the gas-phase reaction SiMe2(OMe)2 + HF → SiMe2F(OMe) + MeOH was studied in ωB97M-V//PBE0-D3(BJ) (remark: not checked against measurements), where its 298 K reaction enthalpy equals -42.3 kJ/mol, its Gibbs free energy of reaction at 298 K and 1 bar equals -51 kJ/mol, its Gibbs free energy of reaction at 500 K and 1 bar equals -57 kJ/mol and its Gibbs free energy of reaction at 700 K and 1 bar equals -63 kJ/mol.
the gas-phase reaction In(NEt2)3 → InH(NEt2)2 + EtN=CHMe was studied in r2SCAN-D4//PBE0-D3(BJ) (remark: not checked against measurements), where its 298 K reaction enthalpy equals 74.4 kJ/mol.
the gas-phase reaction Al(C2H5)2(CH3O) → Al(C2H5)2 + CH3O was studied in r2SCAN+rVV10//PBE0-D3(BJ) (remark: not checked against measurements), where its ΔH_r(T = 298 K) equals 457.8 kJ/mol.
Within ωB97M-V//PBE0-D3(BJ), the gas-phase reaction AlH3 + HF → AlH2F + H2 is found to have a 298 K reaction enthalpy of -174.4 kJ/mol, a Gibbs free energy of reaction at 298 K and 1 bar of -172 kJ/mol, a Gibbs free energy of reaction at 500 K and 1 bar of -170 kJ/mol and a Gibbs free energy of reaction at 700 K and 1 bar of -169 kJ/mol.
Within PW6B95-D3(BJ)//ωB97X-D3(BJ), the gas-phase reaction Si(OCH3)3(CH2CH2CH3) + SiH(NH2)3 → SiH(OCH3)2(CH2CH2CH3) + Si(NH2)3(OCH3) (second reactant: a molecular model of a hydride on nitride; surface modeled: silicon nitride) (remark: not checked against measurements) is found to have a ΔH_r(T = 298 K) of 3.0 kJ/mol.
Within r2SCAN-D4//PBE0-D3(BJ), the gas-phase reaction Ga(hfac)3 + H2O → Ga(OH)(hfac)2 + Hhfac (hfac: hexafluoroacetylacetonato) (remark: not checked against measurements) is found to have a 298 K reaction enthalpy of 85.7 kJ/mol.
Within CCSD(T)//ωB97X-D3(BJ), the gas-phase protolysis Si(CH3)3(N(CH3)2) + HCl → SiCl(CH3)2(N(CH3)2) + CH4 is found to have a ΔH_r(T = 298 K) of -120.7 kJ/mol.
Within RPBE//PBE0-D3(BJ), the gas-phase reaction SiI4 → SiI3 + I is found to have a ΔH_r(T = 298 K) of 219.8 kJ/mol.
the gas-phase reaction Ru(EtCp)Me(CO)2 + H2 → RuHMe(CO)2 + EtCpH was studied in CCSD(T)//PBE0-D3(BJ) (remark: not checked against measurements), where its 298 K reaction enthalpy equals 246.1 kJ/mol.
the gas-phase reaction CH2CO → CH2 + CO was studied in RPBE//PBE0-D3(BJ) (remark: not checked against measurements), where its ΔH_r(T = 298 K) equals 344.7 kJ/mol.
the gas-phase reaction RuO4 + SiH3OH → RuO3(OSiH3)(OH) (second reactant: a molecular model of a lone silanol, in its smallest model; surface modeled: silica) was studied in PBE0-D3(BJ)//ωB97X-D3(BJ) (remark: not checked against measurements; a species has a lower, rearranged form), where its ΔH_r(T = 298 K) equals 89.1 kJ/mol.
the gas-phase ligand exchange IrCl(CO)3 + AlH(CH3)2 → IrH(CO)3 + Al(CH3)2Cl was studied in r2SCAN-D4//ωB97X-D3(BJ) (remark: not checked against measurements), where its ΔH_r(T = 298 K) equals -107.3 kJ/mol.